Calculated properties

YLuSi2O7 in C2, -0.75% biaxial strain in the (001) plane; DFT (PBE); electron effective mass m* 0.49 mₑ
AlInN2 in P4/mmm; GW (G₀W₀@PBE); theoretical min. direct gap 2.835 eV; vs measured: Al0.5In0.5N (alloy, wurtzite, P63mc): optical gap = 2.56 eV (film, sputtered on sapphire, degenerate n-type 10^20-10^21 cm-3, Burstein-Moss shifted)
GaSe (gallium selenide), isolated sheet, fixed GaTe cell; HSE03; theoretical min. direct gap 1.137 eV
LiVO2 in R-3m, -2% axial strain in the [0001] direction; DFT (PBEsol); average transverse strain 0.414 %
Os2Al3 in I4/mmm; PET-MAD-S 1.6 (machine-learned potential); ΔEf -0.56 eV/atom
TiSiC2 in P63mc, ε_biax = -1.5% in the (0001) plane; hybrid DFT (HSE06); theoretical min. direct gap 1.675 eV
Pr2VB2 in P42/mnm; DFT (PBE); volume per atom 19.6 Å³/atom
ReRu2Si in Fm-3m; DFT (PBE); volume per atom 13.9 Å³/atom